Simulation summary

compound & space group & case & functional & remark & surface energy [J/m2] \\
\hline
TaTiScO$_6$ & P4$_2$nm, No. 102 & (100)-oriented surface, thickness t = 7.1 Å & DFT-r2SCAN & - & 1.2 \\
AlCu$_3$Ti$_2$ & Cmmm, No. 65 & (100)-oriented surface, thickness t = 8.3 Å & DFT-PBEsol & - & 1.8 \\
CrBaO$_4$ & Cmcm, No. 63 & (001)-oriented surface, thickness t = 4.0 Å & DFT-PBEsol & - & 0.3 \\
ordered Cd$_{0.8}$Hg$_{0.2}$Se$_{0.2}$Te$_{0.8}$ & Cm, No. 8 & (010)-oriented surface, thickness t = 9.1 Å & DFT (LDA) & doubtful: it includes the strain energy of another functional's geometry & 0.3 \\
NbTiCN & I4$_1$md, No. 109 & (110)-oriented surface, thickness t = 9.2 Å & DFT-PBEsol & - & 3.1 \\
AlCu$_2$Ba & R$\bar{3}$m, No. 166 & (10$\bar{1}$0)-oriented surface, thickness t = 3.7 Å & HSEsol & doubtful: it includes the strain energy of another functional's geometry & 1.1 \\
Al$_3$Cu$_4$Ag & P3m1, No. 156 & (11$\bar{2}$0)-oriented surface, thickness t = 4.1 Å & EAM (force field) & - & 1.4 \\
NiTiHf$_2$ & P4/mmm, No. 123 & (110)-oriented surface, thickness t = 8.8 Å & DFT-PBEsol & - & 1.9 \\
Al$_2$GaP$_2$Sb & I$\bar{4}$m2, No. 119 & (100)-oriented surface, thickness t = 10.0 Å & PET-OMat-S (machine-learned potential) & - & 0.6 \\
NbTiCAs & P$\bar{6}$m2, No. 187 & (11$\bar{2}$0)-oriented surface, thickness t = 6.5 Å & optB88-vdW & doubtful: it includes the strain energy of another functional's geometry & 2.4 \\
PdNb$_8$ & Fmmm, No. 69 & (001)-oriented surface, thickness t = 20.6 Å & DFT-HSE06 & doubtful: it includes the strain energy of another functional's geometry & 2.7 \\
In$_2$FeSe$_4$ & I$\bar{4}$2m, No. 121 & (101)-oriented surface, thickness t = 10.3 Å & DFT-PBEsol & - & 0.4 \\